r²SCAN+rVV10 run on α-cristobalite SiO2(101) surface with 4.9 single silanol groups per nm², band of the O-H stretch of hydrogen-bonded OH bonded to Hf and Si (one mode per cell) at the reacting site before the step O-HfBr3* + H → O-HfBr2* + HBr (earlier: HfBr4 binds at O-H and loses Br as HBr), lateral cell size 1.6 nm² (remark: such values missed their lab check in r2SCAN+rVV10) finished: harmonic wavenumber = 3511 cm-1, harmonic wavenumber with D in place of H = 2557 cm-1
RPBE at r²SCAN's lattice run on HfO2 (space group Pca21), C on O's site next to La on Hf's site, charge +1, at a 4-fold site of O, C1 symmetry, local vibrational mode: the only one (remark: its lab check passed, but had no case like this) finished: harmonic wavenumber = 853 cm-1
HSE06 at r²SCAN's lattice run on 4H-SiC, B–Sc defect pair (B_{Si}–Sc_{Si}), 4H polytype, charge -1, Cs symmetry, local vibrational mode: the highest of 4, in a phonon gap (remark: its lab check passed, but had no case like this) finished: harmonic wavenumber = 728 cm-1
PBEsol run on β-Si3N4(0001) with 6.0 NH2 and 6.0 NH per nm², band of the wag of NH2 bonded to Hf and Si (mixed with the twist of NH2 bonded to Hf and Si; the higher in wavenumber of 2 such; one mode per cell) at the reacting site before the step N-H* + N-Hf(NH2)3* → (N)2Hf(NH2)2* + NH3 (earlier: HfCl4 binds at N-H and loses Cl as HCl, then NH3 replaces the grafted group's Cl with NH2, releasing HCl (three times)), 1.5 nm² cell (remark: such values missed their lab check in r2SCAN+rVV10) finished: harmonic wavenumber = 931 cm-1
r2SCAN run on wurtzite GaN, B–B defect pair (B_{Ga}–B_{Ga}), charge +1, C1 symmetry, local vibrational mode: the highest of 13 found about its light atoms (remark: further local modes may be missing) finished: harmonic wavenumber = 941 cm-1, harmonic wavenumber (¹⁰B in place of ¹¹B at both of the defect's B) = 973 cm-1
HSE06 at r²SCAN's lattice run on hafnium zirconium oxide (HfZrO4) (space group Pc), Ti–H defect pair (Ti_{Hf}–H_{i}), polar orthorhombic phase, Hf and Zr in alternate (001) planes, charge -3, C1 symmetry, local vibrational mode: the highest of 3 finished: harmonic wavenumber = 1538 cm-1
rev-vdW-DF2 run on clean (0001) surface of ruthenium, band of the bend of CH bonded to two C and two Ru (mixed with the bend of CH bonded to two C and Ru; the highest in wavenumber of 3 such; one mode per cell) at the reacting site after the step RuCp2 → C10H9Ru* + H* (RuCp2 dissociates at a C-H bond of a ring), lateral cell size 1.0 nm² (remark: such values missed their lab check in r2SCAN+rVV10; the product may have lower forms) finished: harmonic wavenumber = 1214 cm-1
rev-vdW-DF2 run on Ge(111):H with one H on every atop site, band of the symmetric Mo-O stretch of O bonded to Mo (one mode per cell) at the reacting site after the step Ge-H* + MoO2Cl2 → Ge-MoO2Cl* + HCl, lateral cell size 1.2 nm² (remark: the product may have lower forms) finished: harmonic wavenumber = 971 cm-1
r²SCAN+rVV10 run on amorphous InGaZnO4 with 6.9 OH/nm², band of the torsion of OH bonded to Ga (one mode per cell) at the reacting site before the step O-H* + Si2Cl6 → O-Si(SiCl3)Cl2* + HCl (SiCl3 = trichlorosilyl), lateral cell size 1.2 nm² (remark: such values missed their lab check in r2SCAN+rVV10; one small patch, and a learned potential made the glass) finished: harmonic wavenumber = 521 cm-1, harmonic wavenumber with D in place of H = 376 cm-1
rev-vdW-DF2 run on hydroxylated α-Al2O3(0001) slab bearing 15.3 bridging OH per square nanometer of surface, band of the O-H stretch of weakly hydrogen-bonded OH bonded to two Al and Mo (one mode per cell) at the reacting site before the step O-H* + (O)2MoF4* → (O)3MoF3* + HF (earlier: MoF6 binds at O-H and loses F as HF, then the grafted group loses F as HF to another O-H), lateral cell size 1.4 nm² (remark: such values missed their lab check in r2SCAN+rVV10) finished: harmonic wavenumber = 3630 cm-1
r²SCAN+rVV10 run on bare Au(111), band of the rock of CH3 bonded to Si (the highest in wavenumber of 3 such; 3 modes per cell) at the reacting site after the step SiMe3(NMe2) → SiMe3* + NMe2*, 1.2 nm² cell (remark: such values missed their lab check in r2SCAN+rVV10; the real surface's full reconstruction is left out; the product may have lower forms) finished: harmonic wavenumber (intensity-weighted mean) = 824 cm-1, harmonic wavenumber with D in place of H = 673 cm-1
PBEsol run on AlN(10-10), with one OH on each top Al and one H on each top N, band of the O-H stretch of OH bonded to Al (one mode per cell) at the reacting site after the step O-H* + HfCl4 → O-HfCl3* + HCl, 0.9 nm² cell (remark: the product may have lower forms) finished: harmonic wavenumber = 3715 cm-1
r²SCAN+rVV10 run on otherwise hydrogen-terminated Si(110) surface, band of the Si-H stretch of SiH bonded to three Si (the higher in wavenumber of 2 such; one mode per cell) at the reacting site after the step H2O(g) → OH* + H* (at two bonded surface atoms (bare Si and bare Si)), lateral cell size 1.3 nm² (remark: the product may have lower forms) finished: harmonic wavenumber = 2143 cm-1, anharmonic wavenumber (Morse estimate) = 2063 cm-1, harmonic wavenumber with D in place of H = 1541 cm-1